Computed values

Calculations on Ti hopping between interstitial positions in diamond cubic Si (path: the lowest for long-range travel, charge 0) with r²SCAN (remark: an unconfirmed saddle; this method missed its lab check) yield a migration barrier at a hydrostatic volumetric strain of -1.5% of 1.912 eV, a migration barrier at a hydrostatic volumetric strain of +1.5% of 1.727 eV, an Em at -2% biaxial (001) in-plane strain, most favourable orientation of 1.935 eV, an Em at +2% biaxial (001) in-plane strain, most favourable orientation of 1.688 eV, an Em under [110] uniaxial stress at -1% strain (most favourable orientation) of 1.806 eV and an Em under [110] uniaxial stress at +1% strain (most favourable orientation) of 1.734 eV.
Calculations on an hcp Hf bicrystal boundary of symmetric tilt type, GB plane (101̄1), tilt axis [12̄10] with LAK + Landauer transport (remark: the same calculation in r2SCAN missed its lab check) yield an area-normalized resistance of 1.69 fΩ m², an average electron reflection coefficient of 46.4 % and a G/A (Landauer) of 0.2740 ×10¹⁵ S/m².
Calculations on the reaction O-H* + RuCpEt(CO)2 → O-RuEt(CO)2* + CpH (RuCpEt(CO)2 = dicarbonyl(cyclopentadienyl)(ethyl)ruthenium) on amorphous TiO₂ film surface with an areal OH density of 4.1/nm² (1.46 nm² surface unit cell, gas-phase pressure of 10 Pa) with transition-state theory on r2SCAN+rVV10 (remark: this method missed its lab check on sticking probabilities; a higher saddle may lie on the way; one patch of a glass that a learned potential made; with estimated vibrations) yield a log10 of the net turnover frequency in s⁻¹ at 150 °C, neglecting competing reactions of -8.6, a log10 of the net turnover frequency in s⁻¹ at 250 °C, neglecting competing reactions of -6.7, a log10 of the net turnover frequency in s⁻¹ at 350 °C, neglecting competing reactions of -5.4 and a log10 of the net turnover frequency in s⁻¹ at 450 °C, neglecting competing reactions of -4.4.
With r2SCAN+rVV10//rev-vdW-DF2, we obtain for the H₂O* → OH* + H* step on the Ni-terminated δ-Ni₂Si(100) slab (axes b < a < c) (remark: not checked against measurements) a reaction energy with each species adsorbed separately of -0.33 eV.
With B2GP-PLYP-D3(BJ)//ωB97X-D3(BJ), we obtain for the gas-phase ion-pair formation e⁻ + AlBr3(SMe2) → AlBr3⁻ + Me2S⁺ + e⁻ (remark: not checked against measurements) a thermodynamic threshold (T = 0 K) of 8.33 eV.
With RPBE//rev-vdW-DF2, we obtain for the reaction CH3NH* → CH3* + NH* on Mo/N-terminated β-Mo2N(001) (remark: not checked against measurements) a reaction energy with each species adsorbed separately of -0.30 eV.
Calculations on a Hf atom (in C4H15HfN2O3Si; bonded to 3 O and N, and to 2 O of the surface) of the adsorbed product of the step Hf-O-H* + SiH(NMe2)3 → Hf-O-SiH(NMe2)2* + HNMe2 (earlier: HfCl4 binds at O-H and loses Cl as HCl, then H2O replaces the grafted group's Cl with OH, releasing HCl (three times)) on OH-terminated α-cristobalite SiO₂(101) bearing 4.9 single Si–OH groups per square nanometer (areal coverage of 0.61 per square nanometer) with PBEsol ΔSCF on r2SCAN+rVV10 geometries (remark: its lab check passed, but had no case like this; its calibration, in a metal, may not carry over; the product may have lower forms; less sure for a transition metal in a compound) yield a Hf 4f7/2 BE (vs. E_vac of the adsorbate-free surface, one-point calibration to experiment) of 22.19 eV.
With harmonic transition-state theory on RPBE//rev-vdW-DF2, we obtain for the dissociation of adsorbed Al(C₂H₅)F into adsorbed Al(C₂H₅) and F on the Al/Rh-terminated RhAl(110) surface a log10 kf(200 °C) in s⁻¹ of 6.1, a log10 kf(300 °C) in s⁻¹ of 7.3, a log10 kf(400 °C) in s⁻¹ of 8.2 and a lg(k_rev/s⁻¹) at 300 °C, site-normalised, unit coverages of 11.4.